hydroxylated m-ZrO2(-111) slab with 4.5 bridge-bonded OH per nm² of surface, C atom (bonded to 2 H, C and Si) of intact adsorbed (3-aminopropyl)triethoxysilane, surface coverage 0.75 nm⁻² by HSE06 ΔSCF on r²SCAN+rVV10 geometries (remark: not checked against measurements; a bond of the surface opens) → core-level C 1s binding-energy shift (relative to C bonded to 2 H, C and Si in gaseous APTES) 0.35 eV
OH- and H-passivated Ge(100)-2×1 (one of each per dimer, OH lining one side of the row and H the other), C atom (in C4H10AlO; bonded to 3 H and Al) of the adsorbed product of the step O-H* + AlMe2(OiPr) → O-AlMe(OiPr)* + CH4, surface coverage 0.78 nm⁻² by HSE06 ΔSCF on r²SCAN+rVV10 geometries (remark: not checked against measurements; the product may have lower forms) → C 1s photoelectron binding-energy shift ΔEb, taking C bonded to 3 H and Al in gaseous Me2Al(O-i-Pr) as zero -1.48 eV
hydroxylated α-cristobalite SiO2(101) (single silanols, 4.9 OH/nm²), C atom (in C3H9O4Si; bonded to 3 H and Si) of the adsorbed product of the step O-SiMe2(OMe)* + O3 → O-SiMe(OMe)(OOOMe)* (earlier: SiMe2(OMe)2 binds at O-H and loses OMe as MeOH), surface coverage 0.61 nm⁻² by PBEsol ΔSCF on r²SCAN+rVV10 geometries (remark: not checked against measurements; the product may have lower forms) → core-level C 1s binding-energy shift (relative to C bonded to 3 H and Si in gaseous SiMe2(OMe)2) 0.35 eV
β-Si3N4(0001) with 6.0 NH2 and 6.0 NH per nm², C atom (in a molecule with no bond to the surface; bonded to 3 C and Hf; one of 2 alike) of intact adsorbed Hf(MeCp)2Me(OMe), coverage 0.67 per nm² by HSE06 ΔSCF on r²SCAN+rVV10 geometries (remark: not checked against measurements) → core-level C 1s binding-energy shift (relative to C bonded to 3 C and Hf in gaseous Hf(MeCp)2Me(OMe)) -1.04 eV
hydroxylated wurtzite ZnO(0001), with 5.6 bridging OH per nm², C atom (in C2H5Zn; bonded to 2 H, C and Zn) of reacted ZnEt2 (split into C2H5Zn (on O) and C2H5 (on Zn)), coverage 0.92 per nm² by PBEsol ΔSCF on r²SCAN+rVV10 geometries (remark: not checked against measurements; the slab has an unscreened polarization field; other products may be lower) → core-level binding-energy shift of C 1s with respect to C bonded to 2 H, C and Zn in ZnEt2 vapor -2.48 eV
clean Mo(110), C atom (in C8H13Pt; bonded to H, 2 C and Pt, and to Mo of the surface) of the adsorbed product of the step Pt(MeCp)Me3 → Pt(MeCp)Me2* + Me*, surface coverage 0.89 nm⁻² by PBEsol ΔSCF on r²SCAN+rVV10 geometries (remark: not checked against measurements; the product may have lower forms) → core-level C 1s binding-energy shift (relative to C bonded to H, 2 C and Pt in gaseous Pt(MeCp)Me3, C-C 1.43 Å, C-Pt 2.33 Å, after adding the adsorbate-free surface's work function) -0.86 eV
bare diamond(100), with symmetric dimers (2×1), C atom (in C4H12NSi; bonded to 3 H and N; one of 2 alike) of reacted SiMe3(NMe2) (split into C4H12NSi (on C) and CH3 (on C)), coverage 0.99 per nm² by r²SCAN ΔSCF on r²SCAN+rVV10 geometries (remark: not checked against measurements; other products may be lower) → XPS chemical shift of C 1s with respect to C bonded to 3 H and one N in gaseous (dimethylamino)trimethylsilane -0.15 eV, ΔBE_initial(C 1s) vs. C bonded to 3 H and N in SiMe3(NMe2)(g) 1.33 eV, ΔBE_FS(C 1s) (final-state term, vs C bonded to 3 H and N in gas-phase Me3SiNMe2) -1.48 eV
hydroxylated monoclinic HfO2(-111) slab carrying 2.3 terminal OH groups, 2.3 bridging OH groups and 2.3 H2O molecules per square nanometer of surface, C atom (in C4F5; bonded to C and F, and to O of the surface) of reacted hexafluorobutadiene (split into F (on Hf) and C4F5 (on O)), surface coverage 0.76 nm⁻² by r²SCAN ΔSCF on r²SCAN+rVV10 geometries (remark: not checked against measurements; other products may be lower) → BE(C 1s) − BE(C 1s, C bonded to 2 F and C in C4F6 gas) -2.90 eV, initial-state C 1s CLS vs. C with 2 F and one C as nearest neighbors in C4F6 vapor -1.65 eV, core-hole screening contribution to the C 1s binding energy shift with respect to C bound to 2 F and another C in gaseous C4F6 -1.25 eV
clean (100)-oriented MgO surface, C atom (bonded to 3 H and N; one of 4 alike) of intact adsorbed SiMe2(NMe2)2, surface coverage 0.71 nm⁻² by HSE06 ΔSCF on r²SCAN+rVV10 geometries (remark: not checked against measurements) → ΔEb(C 1s) vs. C bound to 3 H and one N in gaseous (CH3)2Si[N(CH3)2]2 -0.35 eV
clean Ta(110), C atom (in C2H5Al; bonded to 2 H and Al, and to 2 Ta of the surface) of reacted AlMe2Cl (split into C2H5Al (on Ta), H (on Ta) and Cl (on Ta)), surface coverage 0.81 nm⁻² by PBEsol ΔSCF on r²SCAN+rVV10 geometries (remark: not checked against measurements; other products may be lower) → ΔBE(C 1s) vs. C bonded to 3 H and Al in AlMe2Cl(g) (adsorbate-free surface work function added) -1.73 eV
Ru(0001), with a full layer of H in fcc hollows, C atom (in C8H23N2Si; bonded to 2 H, N and C; C-N 1.50 Å, C-C 1.51 Å; one of 2 alike) of reacted SiH2(NEt2)2 (turned into C8H23N2Si (with H from the slab, on Ru)), coverage 0.63 per nm² by r²SCAN ΔSCF on r²SCAN+rVV10 geometries (remark: not checked against measurements; other products may be lower) → core-level C 1s binding-energy shift (relative to C bonded to 2 H, N and C in gaseous SiH2(NEt2)2, after adding the adsorbate-free surface's work function) 0.48 eV, initial-state part of the C 1s shift (relative to C bonded to 2 H, N and C in gaseous SiH2(NEt2)2, after adding the adsorbate-free surface's work function) 2.20 eV, final-state (screening) part of the C 1s shift (relative to C bonded to 2 H, N and C in gaseous SiH2(NEt2)2, after adding the adsorbate-free surface's work function) -1.72 eV
SiO2 on (1-100) 4H-SiC, C atom (bonded to 4 Si at 1.84 to 1.89 Å; 1.9 Å from the defect's centre; 0.3 Å into the 4H-SiC from the interface) at a Si dangling bond (backed by three C) (charge 0; spin moment 1 μB; 0.3 Å into the 4H-SiC from the interface) in a stack by HSE06 ΔSCF (remark: atoms' shifts narrowly missed their lab check; one small model of the interface; the mean of any spin-split line) → C 1s binding energy shift with respect to the same atom without the defect 0.01 eV